Simulation summary

Ni3Ti-type TiPt3, geometry optimized at the r²SCAN level; r2SCAN; ρλ along the a axis at constant λ 92.4 ×10⁻¹⁶ Ω m²; ρ₀λ product along c (constant mean free path approximation) 50.1 ×10⁻¹⁶ Ω m²; resistivity scaling figure of merit ρλ (constant-λ approximation, from orientation-averaged σ) 72.1 ×10⁻¹⁶ Ω m²
NbIr in P4/mmm; PBEsol (remark: not checked against measurements; the lattice has imaginary phonons at 295 K in one or more functionals); ρλ along the a axis at constant λ 5.55 ×10⁻¹⁶ Ω m²; ρ₀λ product along c (constant mean free path approximation) 6.04 ×10⁻¹⁶ Ω m²; product of bulk resistivity and electron mean free path, averaged over current directions, with constant mean free path 5.70 ×10⁻¹⁶ Ω m²
Mo5Ge3C in No. 193, geometry optimized at the r²SCAN level; r2SCAN with spin–orbit coupling; ρλ along the a axis at constant λ 23.8 ×10⁻¹⁶ Ω m²; ρ₀λ product along c (constant mean free path approximation) 9.28 ×10⁻¹⁶ Ω m²; resistivity scaling figure of merit ρλ (constant-λ approximation, from orientation-averaged σ) 15.6 ×10⁻¹⁶ Ω m²
YRh2Si in P63/mmc, r2SCAN structure; r2SCAN; ρλ along the a axis at constant λ 60.8 ×10⁻¹⁶ Ω m²; ρ₀λ product along c (constant mean free path approximation) 11.5 ×10⁻¹⁶ Ω m²; resistivity scaling figure of merit ρλ (constant-λ approximation, from orientation-averaged σ) 25.1 ×10⁻¹⁶ Ω m²
A15 Zr3Au in Pm-3n, r2SCAN structure; r2SCAN; product of bulk resistivity and electron mean free path, ρ₀λ, for constant mean free path 13.7 ×10⁻¹⁶ Ω m²
BaMgSi in No. 129, geometry optimized at the r²SCAN level; r2SCAN with spin–orbit coupling (remark: its Fermi surface is small, so slight doping could change this greatly); ρλ along the a axis at constant λ 129 ×10⁻¹⁶ Ω m²; ρ₀λ product along c (constant mean free path approximation) 275 ×10⁻¹⁶ Ω m²; resistivity scaling figure of merit ρλ (constant-λ approximation, from orientation-averaged σ) 156 ×10⁻¹⁶ Ω m²
LiSr2Ge3 in No. 58, r2SCAN-relaxed structure, c < a < b; LAK; ρλ along the a axis at constant λ 80.7 ×10⁻¹⁶ Ω m²; ρ₀λ product along b (constant mean free path approximation) 1370 ×10⁻¹⁶ Ω m²; ρ₀λ product along c (constant mean free path approximation) 20.6 ×10⁻¹⁶ Ω m²; resistivity scaling figure of merit ρλ (constant-λ approximation, from orientation-averaged σ) 48.6 ×10⁻¹⁶ Ω m²
TaPt3 in No. 11, r²SCAN geometry, a < b < c setting; HSE06; resistivity scaling figure of merit ρλ (constant-λ approximation, from orientation-averaged σ) 31.8 ×10⁻¹⁶ Ω m²